Computed values

[a mean-field microkinetic model on r2SCAN+rVV10//rev-vdW-DF2 (worse than guessing on published processes)] thermal atomic layer deposition of ruthenium on Ru(0001) from (ethylbenzene)(1,3-cyclohexadiene)ruthenium and then N2O, doses: 10 Pa for 2 s then 100 Pa for 10 s, with 5 s purges, PhEt: ethylbenzene, chd: 1,3-cyclohexadiene (remark: this model missed its lab check; the model has no sink for the precursor's carbon, so any that stays limits growth; self-limited growth): net Ru growth per cycle (400 °C) = 2.5 atoms/nm²
[a mean-field microkinetic model on rev-vdW-DF2 (worse than guessing on published processes)] thermal ALD of RuSi on Ru/Si-terminated CsCl-type RuSi(110) from Ru(tmm)(CO)3, then Si3H8, doses: 10 Pa for 2 s then 100 Pa for 10 s, with 5 s purges, tmm: trimethylenemethane (remark: this model missed its lab check; the model has no sink for the precursor's carbon, so any that stays limits growth; no growth of RuSi, with solid C favoured; that may be false, as this functional puts deposition too far uphill; not yet steady): net Ru growth per cycle (300 °C) = 0.00 atoms/nm², net Si growth per cycle (300 °C) = 0.00 atoms/nm², net Ru growth per cycle (400 °C) = 0.00 atoms/nm², net Si growth per cycle (400 °C) = 0.0058 atoms/nm²